## monoclinic PdPtSb2Se2 (space group P2_1)
r2SCAN+rVV10 results
net spin moment: 0.00 μ_B/atom

## tetragonal GeSi8 (space group I4_1/amd)
DFT (r2SCAN) results
net spin moment: 0.00 μ_B/atom